## Ga4AsSb3 (Pmm2)
DFT (PBEsol) results
volume: 27.0 Å³/atom

## In$_2$Al$_4$N$_3$As$_3$ (P3m1)
r2SCAN-L results
volume: 18.0 Å³/atom

## La$_2$NiPd (P4/mmm)
PET-OMat-S (machine-learned potential) results
volume: 23.6 Å³/atom

## SrMg$_2$H$_6$ (P4/mmm), at 16 GPa
hybrid DFT (HSE06) results
volume: 10.0 Å³/atom